1. F-adsorbed Pd(111) (θ = 5.1 F/nm², initially adsorbate-free surface), reaction 1/2 F2(g) → F(surface), A = 0.79 nm² per surface cell: r2SCAN+rVV10 (remark: this method missed its lab check; its electronic state is in doubt; r2SCAN+rVV10's magnetism here may be an artefact) mean reaction energy (from zero up to this coverage) -2.45 eV, mean reaction energy (from 3.8 per nm² up to this coverage) -2.25 eV
2. cubic GaAl3P4 (space group P-43m, #215), substitutional Ca impurity at the Ga site, alloy with ordered site occupancies: r2SCAN with HSE06 band edges + a polaron self-interaction correction (remark: not converged with the cell's size; may be too deep; this method missed its lab check) transition level above valence band (0/-1) 0.52 eV, transition level below conduction band (0/-1) 1.79 eV